Within PET-OMAD-S (machine-learned potential), ordered Sn0.25Si0.25Ge0.5 [P3m1] is found to have a formation energy per atom of 0.1 eV atom⁻¹.